Q: What does PET-OMat-S (machine-learned potential) give for the (100) facet of NbMoAs2 (niobium molybdenum arsenide) in No. 44 (10.0 Å film)?
A: The E_surf is 1.6 J m⁻².

Task: estimate the SevenNet-l3i5 (machine-learned potential) result for KNaZn2F6 (potassium sodium zinc fluoride) in No. 225.
Answer: bulk modulus 73 GPa